## the gas-phase ion-pair formation e⁻ + W(O)Me2 → W(O)Me⁺ + CH3⁻ + e⁻
PBE0-D3(BJ)//ωB97X-D3(BJ) results
remark: not checked against measurements; a ground state's spin is unsure
thermochemical threshold energy at 0 K: 10.84 eV

## gas-phase dissociative electron attachment e⁻ + hfac → CF3CCHC(O)CF3⁻ + O, parent molecule: the neutral radical of the hexafluoroacetylacetonato ligand
r2SCAN-D4//ωB97X-D3(BJ) results
remark: not checked against measurements
thermochemical threshold energy at 0 K: 2.53 eV

## gas-phase ion-pair formation e⁻ + SiMe2(SH) → SiMe2⁺ + SH⁻ + e⁻
B2GP-PLYP-D3(BJ)//ωB97X-D3(BJ) results
remark: not checked against measurements
thermochemical threshold energy at 0 K: 8.35 eV

## the gas-phase dissociative ionization e⁻ + VOBr → VO⁺ + Br + 2 e⁻
CCSD(T)//ωB97X-D3(BJ) results
remark: not checked against measurements; some of this molecule's thresholds have a large triples correction
thermochemical threshold energy at 0 K: 11.11 eV

## gas-phase ion-pair formation e⁻ + MeC≡CMe → CH3CCCH2⁺ + H⁻ + e⁻, parent molecule: 2-butyne
r2SCAN-D4//ωB97X-D3(BJ) results
remark: not checked against measurements
thermochemical threshold energy at 0 K: 10.77 eV

## gas-phase electron–Al(CF3)Cl collision process yielding the Al(CF3)⁺ fragment ion, a neutral Cl atom and 2 free electrons
CCSD(T)//ωB97X-D3(BJ) results
remark: not checked against measurements
thermochemical threshold energy at 0 K: 12.14 eV

## ion-pair production in the gas phase (e + YOBr → YO⁺ + Br⁻ + e)
r2SCAN-D4//ωB97X-D3(BJ) results
remark: not checked against measurements
thermochemical threshold energy at 0 K: 6.91 eV

## gas-phase ion-pair formation e⁻ + HfCp2H → HfCpH⁺ + Cp⁻ + e⁻
B2GP-PLYP-D3(BJ)//ωB97X-D3(BJ) results
remark: not checked against measurements
thermochemical threshold energy at 0 K: 9.38 eV